DFT results

Calculations on cubic Au$_3$Te$_4$Ti [P-43m, #215] with r²SCAN+rVV10 yield an elastic stiffness C11 of 42.8 GPa, an elastic stiffness C12 of 19.0 GPa and an elastic stiffness C44 of 13.0 GPa.